First-principles data

Lu1 O8 Ta2 Y1 (C2, no. 5) was studied in DFT-PBEsol, where its ⟨d⟩ from the Lu site to its 8 NNs equals 2.317 Å.